Computed values

- Al4 As7 In4 Sb1 (P2): r²SCAN+rVV10 atomic volume 25.9 Å³ per atom